- 3C-silicon carbide (space group F-43m, cubic), gadolinium-for-carbon substitution, defect charge +3, Gd in a relaxed off-site position, scattering by free carriers excluded, 1e20 defects per cm³: PBEsol (partly with r2SCAN force constants) + T-matrix and Boltzmann transport (remark: the same calculation in r2SCAN missed its lab check on dopants that give free carriers; the defect's scattering is probably a little low; may not be converged in the phonon mesh; from a small supercell, whose images affect the defect strongly) κ$_{L}$ reduction at 300 K 77 %, added lattice thermal resistivity Δ(1/κ$_{L}$) at 300 K 6.9 m K/kW
- am-InGaZnO$_{4}$, O atom (of a hydroxyl; neighbours Zn at 2.02 Å (which has 5 O), Zn at 2.06 Å (5 O), In at 2.22 Å (6 O); H at 0.973 Å; 0.97 Å from the defect) at interstitial H (charge -1; as a hydroxyl; nearest metals Zn at 2.4 Å, Zn at 2.5 Å, Ga at 2.5 Å, Ga at 2.5 Å and In at 2.8 Å): LAK ΔSCF on r2SCAN geometries (remark: a learned potential made the glass; metals trap two of the electrons, and in HSE06 such forms are almost never as stable as charge +1; without the cell's charged background, about 0.2 eV higher per unit of positive charge) core-electron binding energy shift ΔCEBE of O 1s from the O mean in the defect-free film 1.14 eV
- bare W(110), reaction Mo(cht)(CO)3 → C10H7MoO3* + H* (by C-H scission; Mo(cht)(CO)3 = tricarbonyl(cycloheptatriene)molybdenum) at a full inhibitor layer of acetic acid (bound by AcOH → C2H3O2* + ½ H2; 7.4 per nm²), 1.48 nm² cell, gas at 10 Pa: transition-state theory on r2SCAN+rVV10 (remark: not checked against measurements; from a constrained structure, not a true saddle; the final products' energy is unknown; the inhibitors move aside, over an unknown barrier; with estimated vibrations) log10 of the site-normalized net reaction rate in s⁻¹ at 150 °C, with competing channels neglected -79.8, log10 of the site-normalized net reaction rate in s⁻¹ at 250 °C, with competing channels neglected -65.5, log10 of the site-normalized net reaction rate in s⁻¹ at 350 °C, with competing channels neglected -55.7
- C$_{2}$H$_{2}$* + O* → CHC* + OH* step on the (10-15) surface of Ru: rev-vdW-DF2 (remark: not checked against measurements) Δ$_{r}$E for separately adsorbed species -0.14 eV
- isolated neutral S–Hf atom pair, head-on approach along the lowest potential curve found, at the stated c.m. energy: scalar-relativistic Hartree-Fock (remark: not checked against measurements) minimum internuclear distance at a collision energy of 1000 eV 0.576 Å, minimum internuclear distance at a collision energy of 3000 eV 0.4066 Å
- the reaction MoO2(NH2)Cl* → MoO2(NH2)* + Cl* on Mo/N-terminated β-Mo2N(001): r2SCAN+rVV10//rev-vdW-DF2 (remark: the same calculation in rev-vdW-DF2 missed its lab check; the program warned about an electronic state; the top lies below the separated reactants or products) activation energy from the adsorbed reactant 0.45 eV
- substrate-free Hf$_{0.5}$Zr$_{0.5}$O$_{2}$ film 7 cation layers thick, cut parallel to the (100) plane of the monoclinic P21/c crystal, clean surfaces, Hf and Zr occupying alternate lattice planes: r2SCAN+rVV10 (remark: not checked against measurements) average bond length of 2-fold coordinated O at the surface with the higher vacuum level 1.97 Å, mean net atomic charge from Bader analysis for oxygen bonded to 2 cations at the surface with the higher vacuum energy level -1.21 e, average bond length of 4-fold coordinated O at the surface with the higher vacuum level 2.24 Å, mean net atomic charge from Bader analysis for oxygen bonded to 4 cations at the surface with the higher vacuum energy level -1.38 e
- gas-phase reaction Rh(Me-amd)(cod) + H2 → RhH(cod) + HMe-amd, Me-amd: N,N'-dimethylacetamidinato, cod: 1,5-cyclooctadiene: transition-state theory on ωB97M-V//PBE0-D3(BJ) (remark: not checked against measurements; the saddle lies below the separated products; oxidative addition wasn't searched) log10 of the pseudo-first-order rate coefficient (s⁻¹) at 200 °C under 100 Pa of the co-reactant -4.6, log10 of the pseudo-first-order rate coefficient (s⁻¹) at 300 °C under 100 Pa of the co-reactant -3.2, log10 of the pseudo-first-order rate coefficient (s⁻¹) at 400 °C under 100 Pa of the co-reactant -2.2
- amorphous Ga-Zn mixed oxide with a molar Ga-to-Zn ratio of 1:5, Zn atom (bonded to 4 O at 1.88 to 2.23 Å), melt-quench model no. 2, without defects: HSE06 on r2SCAN geometries (remark: such values missed their lab check; a learned potential made the glass) ⁶⁷Zn quadrupolar coupling constant C_Q -31.9 MHz
- O adatom defect in free-standing monolayer h-BN: rev-vdW-DF2 (remark: the conduction band edge is a weakly bound state; such values missed their lab check) (+1/0) thermodynamic transition level below the conduction band edge 6.19 eV, (0/-1) thermodynamic transition level below the conduction band edge 1.87 eV, (-1/-2) thermodynamic transition level below the conduction band edge -0.87 eV
- α-cristobalite SiO2(101) with 4.9 single silanols per nm², C atom (in a molecule with no bond to the surface; bonded to 2 H, N and C; one of 2 alike) of intact adsorbed trimethyl(pyrrolidino)silane, coverage 0.61 per nm²: PBEsol ΔSCF on r2SCAN+rVV10 geometries (remark: not checked against measurements) core-level C 1s binding-energy shift (relative to C bonded to 2 H, N and C in gaseous SiMe3(NC4H8)) 0.16 eV
- amorphous TiO$_{2}$ with 4.1 OH/nm², MoOCl4 adsorbed, simulation cell cross-section 1.46 nm²: transition-state theory on optB88-vdW//r2SCAN+rVV10 (remark: not checked against measurements; one patch of a glass that a learned potential made) E$_{a}$(molecular desorption, 250 °C) in the Arrhenius rate law 1.06 eV, base-10 logarithm of the rate constant for desorption of the intact molecule in s⁻¹ at 150 °C 5.2, base-10 logarithm of the rate constant for desorption of the intact molecule in s⁻¹ at 250 °C 7.6, base-10 logarithm of the rate constant for desorption of the intact molecule in s⁻¹ at 350 °C 9.3, base-10 logarithm of the rate constant for desorption of the intact molecule in s⁻¹ at 450 °C 10.4
- one Pb adatom on Stone-Wales-defective free-standing graphene: r2SCAN+rVV10 (remark: not checked against measurements) permeation barrier across the sheet, referenced to the landing site 8.37 eV
- transformation of HBr plus Te(GeH$_{3}$)(GeH$_{2}$OH) into TeH(GeH$_{3}$) plus GeH$_{2}$Br(OH) under aqueous conditions, in pure water, 1 M undissociated molecules, continuum solvation only: PBE0-D3(BJ)/SMD//B3LYP-D4 (remark: checked against only a few measurements) reaction free energy at 25 °C -23.8 kJ/mol
- gas-phase electron-impact dissociative ionization e + MgCl(NCO) → MgCl⁺ + NCO + 2e: B2GP-PLYP-D3(BJ)//ωB97X-D3(BJ) (remark: not checked against measurements) thermodynamic threshold energy at 0 K 12.55 eV
- hydroxylated m-HfO$_{2}$(-111) with terminal and bridging OH coverages of 2.3 and 2.3 nm⁻², S atom (bonded to H and C, and to Hf of the surface; donating an H bond to O) of intact adsorbed BuSH, 0.76 nm⁻² coverage: HSE06 ΔSCF on r2SCAN+rVV10 geometries (remark: its lab check passed, but had no case like this) S 2p3/2 XPS binding energy referred to the vacuum level of the surface before adsorption and calibrated to a single measured peak 168.30 eV
- aqueous hydrolysis of the Si–O bond in the Sn silicate model cluster Si(OH)$_{3}$-OSn(OH)$_{3}$ with the assistance of H$_{3}$PO$_{4}$, plus 3 explicit H2O, etchant conc. 1 M, proceeding associatively: ωB97M-V/SMD//B3LYP-D4 (remark: this method missed its lab check; the metal has fewer neighbors than in many solids, so may react far more easily than its film; the metal may hold too few waters; forms with a further bridge, which can be much lower, were left out) Gibbs free energy of activation ΔG‡ at 25 °C for the greatest climb from the reactants or any previously reached minimum 59.2 kJ/mol, lg(k/s⁻¹) per bond from Eyring theory at 25 °C and c(etchant) = 1 mol/L 2.4
- GaCl$_{3}$ on the hydroxylated (-111) facet of monoclinic-phase ZrO$_{2}$ bearing 4.5 bridging OH nm⁻², molecular adsorption, coverage 0.75 nm⁻²: RPBE-D3//r2SCAN+rVV10 (remark: not checked against measurements; counts from the monomer, though the vapour can be largely dimers; a bond of the surface opens) binding energy to the surface (negative if bound) -2.20 eV
- the gas-phase dissociative ionization e⁻ + MoO2(NH2)2 → MoO(NH2)2 + O⁺ + 2 e⁻: B2GP-PLYP-D3(BJ)//ωB97X-D3(BJ) (remark: not checked against measurements; a ground state's spin is unsure) thermodynamic threshold energy at 0 K 20.59 eV
- Si dangling bond back-bonded to two N and one O near the Si$_{2}$N$_{2}$O/Si(001) interface, 3.4 Å into the amorphous Si2N2O from interface 2, total charge 0, reaction: Si-H + H′2 → Si-H′ + HH′: HISS + transition-state theory with a kT/h prefactor (remark: one path at one site in one model; not checked against measurements) common logarithm of the forward rate coefficient in s⁻¹, with zero-point correction, at 125 °C -20.5, common logarithm of the forward rate coefficient in s⁻¹, with zero-point correction, at 400 °C -6.6, decadic logarithm of the ZPVE-corrected rate constant of the reverse reaction in s⁻¹ at 125 °C -20.5, decadic logarithm of the ZPVE-corrected rate constant of the reverse reaction in s⁻¹ at 400 °C -6.6
- Si(111), with one F on each top Si atom, etch step (*Si)3Si• + Br2(g) → (*Si)3SiBr + Br(g) (the dangling bond taking Br from Br2), 1.15 nm² cell: r2SCAN+rVV10 (remark: not checked against measurements; without the halogen atom's spin-orbit coupling) adsorption energy of the unreacted molecule (negative = exothermic) -0.40 eV, reaction energy from the separated reactants to the separated products -1.40 eV, energy of reaction from the isolated reactants to the adsorbed products, without desorption -1.64 eV
- cyclo[C(CH$_{2}$CH$_{3}$)CH$_{2}$CH$_{2}$CH$_{2}$CH] surface species on iridium (111): rev-vdW-DF2 smallest bond length between C of the adsorbate and Ir of the surface 2.14 Å, largest C-C bond length inside the adsorbate 1.55 Å
- reactant-side complex (gas-phase ligand exchange, GaF$_{3}$ + SiH$_{2}$Cl$_{2}$ → GaHF$_{2}$ + SiHCl$_{2}$F), spin-zero state: ωB97X-D3(BJ) S − ΣS(free reactants) at 298 K, 1 bar -145.3 J/(mol K), Ga–Cl distance for the extra bond between the two reactants 2.42 Å, Mayer bond order of the extra gallium–chlorine bond connecting the two reactant fragments 0.41, Hirshfeld charge of the first reactant fragment -0.23 e
- aluminum (space group Fm-3m, cubic), surface step with line direction [011] on the (100) plane, obtained from the unreconstructed stepped (11 -1 1) surface with single-layer steps and 15.6 Å terraces: LDA on rescaled PBEsol geometries (remark: the same calculation in r2SCAN+rVV10 missed its lab check; not converged with the slab's thickness or the k-mesh) formation energy per step-edge period 134 meV, formation energy per unit length of step edge 47.6 meV/Å
- monolayer SnTe in the SnS structure, zigzag strain: +4%, armchair axis: fixed, ions relaxed, initial structure: polar: r2SCAN+rVV10 (remark: not checked against measurements; another form is lower than the polar one) 2D membrane stress in the armchair (AC) direction (+ tensile, − compressive) 0.59 N/m, 2D stress σ along the zigzag direction (σ > 0 for tension) 1.53 N/m
- the aqueous cleavage of the Ga-O bond of [Ga(OH)3-OSi(OH)3]⁻ (a cluster model of a silicate of Ga) by HCl, 3 further explicit waters, etchant at 1 mol/L, its parts already together, a path on which the metal first binds the new group: r2SCAN-D4/SMD//B3LYP-D4 (remark: this method missed its lab check; the metal has fewer neighbors than in many solids, so may react far more easily than its film; the metal may hold too few waters; ωB97M-V's barriers on metals are below measured ones; forms with a further bridge, which can be much lower, were left out) Gibbs free energy of activation ΔG‡ at 25 °C for the greatest climb from the reactants or any previously reached minimum 34.3 kJ/mol, log10 of the Eyring rate constant per bond (s⁻¹) at 25 °C and 1 M preassociated etchant 6.8
- gas-phase reaction Al(CH3CH2CH2CH2)(CH3)2 → AlH(CH3)2 + CH3CH2CHCH2: RPBE//PBE0-D3(BJ) (remark: the same calculation in ωB97M-V missed its lab check) Δ$_{r}$H(298 K) 78.7 kJ/mol
- reaction Ni(PF3)4(g) + 3/2 AlH(CH3)2(g) → NiAl(s) + 1/2 Al(CH3)3(g) + 4 PF3(g) + 3/2 CH4(g): ωB97M-V with measured sublimation enthalpies and rev-vdW-DF2's formation energy of the solid (remark: this method missed its lab check) reaction enthalpy at 298 K -1.74 eV
- the reaction Al(C2H5)Br* → Al(C2H5)* + Br* on Al-terminated Al3Ti(110): rev-vdW-DF2 (remark: this method missed its lab check; the top lies below the separated reactants or products) activation energy from the adsorbed reactant 0.14 eV
- gas-phase dissociative electron attachment e⁻ + SiMe2F → SiMe2 + F⁻: B2GP-PLYP-D3(BJ)//ωB97X-D3(BJ) (remark: not checked against measurements) thermodynamic threshold energy at 0 K 2.20 eV
- beta-silicon nitride, missing nitrogen atom, lowest-energy structure taken separately for each charge: DD-r2SCAN (remark: not checked against measurements) P$_{min}$ (q = +1, E$_{F}$ at VBM), lowest principal value of the elastic dipole tensor P$_{ij}$ (P > 0 for expansion) -5.0 eV, intermediate principal value of the force dipole tensor (elastic dipole, positive for dilation of the crystal) in the +1 charge state, E$_{F}$ at the valence band top -5.0 eV, P$_{max}$(q = +1, E$_{F}$ = E$_{VBM}$), largest eigenvalue of the elastic dipole tensor (positive = expansion) -3.7 eV
- HfO$_{2}$ (polar orthorhombic Pca2₁) doped with Mg on 3.12% of the cation sublattice and charge-balanced by vacancies on 1.56% of O sites, (001)-oriented film at -2% epitaxial strain, biaxial, one Hf$_{31}$MgO$_{63}$ special quasirandom structure, uniform switching through the t-phase: HSE06 on r2SCAN+rVV10 geometries calculated band gap E$_{g}$ (at the transition state) 5.9 eV